formula, space group, functional, result
Mn₂ZnO₈, P3̄, r2SCAN+rVV10, mean net atomic charge of Zn from Bader analysis 1.52 e; mean net atomic charge of Mn from Bader analysis 2.10 e; mean net atomic charge of O from Bader analysis -0.72 e
YI₂F, Immm, r2SCAN+rVV10, mean net atomic charge of Y from Bader analysis 2.15 e; mean net atomic charge of I from Bader analysis -0.66 e; mean net atomic charge of F from Bader analysis -0.82 e
CrP₃O₉, C2/c, r2SCAN+U, mean net atomic charge of Cr from Bader analysis 2.05 e; mean net atomic charge of P from Bader analysis 3.92 e; mean net atomic charge of O from Bader analysis -1.54 e
In₂Ni₆C, Fm3̄m, r2SCAN, mean net atomic charge of Ni from Bader analysis -0.03 e; mean net atomic charge of In from Bader analysis 0.55 e; mean net atomic charge of C from Bader analysis -0.93 e